Simulation summary

crystal	space group	case	method	remark	maximum binding energy among the configurations examined (attraction positive) [eV]
Cu	Fm-3m	pair of substitutional Mn and Cl atoms on the Cu sublattice, 108-atom host supercell	r2SCAN	this method missed its lab check on indium's pairs in Cu and Ag	0.074